First-principles data

4H-carborundum, complex formed by a H interstitial defect and a vanadium atom occupying a Si lattice site by DFT-HSE06 -> complex binding energy (energy released on pairing) for V(Si) (q = +1) + H(i) (q = +1) -> (V(Si)–H(i)) (q = +2) 0.48 eV, complex binding energy (energy released on pairing) for V(Si) (q = 0) + H(i) (q = +1) -> (V(Si)–H(i)) (q = +1) 0.89 eV, complex binding energy (energy released on pairing) for V(Si) (q = -1) + H(i) (q = +1) -> (V(Si)–H(i)) (q = 0) 1.61 eV, complex binding energy (energy released on pairing) for V(Si) (q = 0) + H(i) (q = -1) -> (V(Si)–H(i)) (q = -1) 0.90 eV, complex binding energy (energy released on pairing) for V(Si) (q = -1) + H(i) (q = -1) -> (V(Si)–H(i)) (q = -2) 0.35 eV
beta-Si3N4 [P63/m], Hf on Si's site next to a vacancy of Si by DFT-HSE06 (remark: Hf_Si–v_Si(0) can rearrange into a lower defect; the host may rearrange around Hf_Si–v_Si(0); Hf_Si–v_Si can rearrange into a lower defect; v_Si can rearrange into a lower defect) -> complex binding energy (energy released on pairing) for EF at the VBM 1.82 eV, complex binding energy (energy released on pairing) for neutral defects 1.82 eV
α-quartz SiO2 [P3221], C on O's site next to interstitial K by PBE0 (remark: C_O–K_i(+3) may not be converged; the host may rearrange around C_O–K_i(+3)) -> complex binding energy (energy released on pairing) for C(O) (q = +2) + K(i) (q = +1) -> (C(O)–K(i)) (q = +3) -1.12 eV
hafnium zirconate [Pc], complex formed by a Hf monovacancy and a Ta atom occupying a Hf lattice site (v(Hf)–Ta(Hf)), an ordered alloy by PBE0 (remark: v_Hf can rearrange into a lower defect) -> complex binding energy (energy released on pairing) for Ta(Hf) (q = +1) + v(Hf) (q = -2) -> (Ta(Hf)–v(Hf)) (q = -1) 0.56 eV, complex binding energy (energy released on pairing) for Ta(Hf) (q = +1) + v(Hf) (q = -4) -> (Ta(Hf)–v(Hf)) (q = -3) 0.83 eV
monoclinic hafnium(IV) oxide [P2_1/c], complex formed by a Hf monovacancy and a W atom occupying a Hf lattice site (v(Hf)–W(Hf)) by PBE0 (remark: W_Hf–v_Hf can rearrange into a lower defect; v_Hf(-4) may not be converged) -> complex binding energy (energy released on pairing) for W(Hf) (q = +2) + v(Hf) (q = -4) -> (W(Hf)–v(Hf)) (q = -2) 2.53 eV, complex binding energy (energy released on pairing) for W(Hf) (q = +1) + v(Hf) (q = -4) -> (W(Hf)–v(Hf)) (q = -3) 1.37 eV
indium gallium zinc oxide [P2/m], complex formed by a Sn atom occupying a Ga lattice site and a Si atom occupying a Ga lattice site (Sn(Ga)–Si(Ga)), an ordered alloy by PBE0 -> complex binding energy (energy released on pairing) for Si(Ga) (q = +1) + Sn(Ga) (q = +1) -> (Si(Ga)–Sn(Ga)) (q = +2) -0.32 eV
diamond cubic elemental silicon [Fd-3m], complex formed by an O interstitial defect and a Si vacancy (O(i)–v(Si)) by DFT-HSE06 -> complex binding energy (energy released on pairing) for v(Si) (q = +1) + O(i) (q = 0) -> (v(Si)–O(i)) (q = +1) 1.84 eV, complex binding energy (energy released on pairing) for v(Si) (q = 0) + O(i) (q = 0) -> (v(Si)–O(i)) (q = 0) 1.91 eV, complex binding energy (energy released on pairing) for v(Si) (q = -1) + O(i) (q = 0) -> (v(Si)–O(i)) (q = -1) 1.75 eV
wurtzite zinc monoxide, complex formed by a Cu atom occupying a Zn lattice site and an Al atom occupying a Zn lattice site (Cu(Zn)–Al(Zn)) by DFT-HSE06 -> complex binding energy (energy released on pairing) for EF at the VBM -0.10 eV, complex binding energy (energy released on pairing) for EF at midgap 0.10 eV, complex binding energy (energy released on pairing) for EF at the CBM 0.34 eV, complex binding energy (energy released on pairing) for neutral defects 0.34 eV
monoclinic zirconium(IV) oxide [P2_1/c], complex formed by an O monovacancy and a Nb atom occupying a Zr lattice site (v(O)–Nb(Zr)) by DFT-HSE06 -> complex binding energy (energy released on pairing) for Nb(Zr) (q = +1) + v(O) (q = +2) -> (Nb(Zr)–v(O)) (q = +3) -0.22 eV, complex binding energy (energy released on pairing) for Nb(Zr) (q = +1) + v(O) (q = +1) -> (Nb(Zr)–v(O)) (q = +2) 0.33 eV, complex binding energy (energy released on pairing) for Nb(Zr) (q = 0) + v(O) (q = +1) -> (Nb(Zr)–v(O)) (q = +1) 0.42 eV, complex binding energy (energy released on pairing) for Nb(Zr) (q = 0) + v(O) (q = 0) -> (Nb(Zr)–v(O)) (q = 0) 0.56 eV, complex binding energy (energy released on pairing) for Nb(Zr) (q = -1) + v(O) (q = 0) -> (Nb(Zr)–v(O)) (q = -1) 0.46 eV, complex binding energy (energy released on pairing) for Nb(Zr) (q = -1) + v(O) (q = -1) -> (Nb(Zr)–v(O)) (q = -2) 0.29 eV
wurtzite gallium mononitride, complex formed by a Si atom occupying a Ga lattice site and a Sc atom occupying a Ga lattice site (Si(Ga)–Sc(Ga)) by DFT-HSE06 -> complex binding energy (energy released on pairing) for Sc(Ga) (q = 0) + Si(Ga) (q = +1) -> (Sc(Ga)–Si(Ga)) (q = +1) 0.09 eV
diamond-cubic germanium, complex formed by Ga on a lattice site and Al on a lattice site (Ga(Ge)–Al(Ge)) by DFT-r2SCAN -> complex binding energy (energy released on pairing) for Al(Ge) (q = -1) + Ga(Ge) (q = -1) -> (Al(Ge)–Ga(Ge)) (q = -2) -0.61 eV
α-aluminum(III) oxide [R-3c], complex formed by an O monovacancy and a Si atom occupying an Al lattice site (v(O)–Si(Al)) by DFT-r2SCAN (remark: Si_Al–v_O can rearrange into a lower defect; some electrons of Si_Al(-2) may be the host's own) -> complex binding energy (energy released on pairing) for Si(Al) (q = -2) + v(O) (q = 0) -> (Si(Al)–v(O)) (q = -2) 2.68 eV